When the reaction AlH3(NMe3) → AlH3* + NMe3* (AlH3(NMe3) = trihydrido(trimethylamine)aluminium) on bare TiN(100) (1.16 nm² cell) is calculated with RPBE//r2SCAN+rVV10 (remark: not checked against measurements), the reaction energy (from the separated reactants to the adsorbed products) is -0.56 eV.